Computed values

Task: estimate the GAM result for the (010) face of Pb6Se5Te in C2/m (19.6 Å thick film).
Answer: ionization potential (IP) 4.36 eV